1. solid Ti(C12H20N)(C7H7) (C12H20N has SMILES CC(C)(C)c1ccc(C(C)(C)C)[n-]1, C7H7 has SMILES C1=CC=C[CH-]C=C1), hypothetical molecular crystal built by substitution into the Zr analogue's structure, P21/c, 4 f.u. per primitive cell: rev-vdW-DF2 average titanium–nitrogen bond length 2.230 Å, average titanium–carbon bond length 2.261 Å, shortest intermolecular d(H···H) 2.13 Å, min. intermol. C-H dist. 2.74 Å, shortest intermolecular d(C···C) 3.40 Å
2. solid Ti(C14H24N)(C7H7) (C14H24N has SMILES Cc1c(C(C)(C)C)[n-]c(C(C)(C)C)c1C, C7H7 has SMILES C1=CC=C[CH-]C=C1), molecular crystal, space group P212121, 4 formula units per primitive cell, hypothetical packing copied from the Zr analogue: rev-vdW-DF2 average titanium–nitrogen bond length 2.188 Å, average titanium–carbon bond length 2.268 Å, shortest intermolecular d(H···H) 2.17 Å, min. intermol. C-H dist. 2.82 Å, shortest intermolecular d(C···C) 3.49 Å
3. solid Ti2(C6H15NSi)2(NMe2)4 (C6H15NSi has SMILES CC[Si]([N-2])(CC)CC), molecular crystal in the P21/c structure, primitive cell of 2 formula units: rev-vdW-DF2 average titanium–nitrogen bond length 1.924 Å, mean bridged Ti-Ti distance 2.798 Å, min. intermol. C-H dist. 2.70 Å, shortest intermolecular d(H···H) 2.23 Å, shortest intermolecular d(C···C) 3.68 Å
4. solid Ti(C16H22N2Si)(NMe2)2 (C16H22N2Si has SMILES Cc1c(C)c(C)[c-]([Si](C)(C)[N-]c2ccccn2)c1C), molecular crystal in the P21/c structure, primitive cell of 4 formula units: rev-vdW-DF2 average titanium–nitrogen bond length 1.962 Å, average titanium–carbon bond length 2.418 Å, min. intermol. C-H dist. 2.44 Å, shortest intermolecular d(H···H) 2.12 Å, min. intermol. N-H dist. 2.73 Å
5. solid Ti(C10H21N3)(C5H5)2 (C10H21N3 has SMILES CC(C)N=C([N-]C(C)C)[N-]C(C)C), molecular crystal in the P21/c structure, primitive cell of 4 formula units: rev-vdW-DF2 (remark: the crystal's bond lengths may be wrong, to judge by measurements) average titanium–nitrogen bond length 1.984 Å, average titanium–carbon bond length 2.444 Å, shortest intermolecular d(H···H) 2.12 Å, min. intermol. C-H dist. 2.70 Å, shortest intermolecular d(C···C) 3.50 Å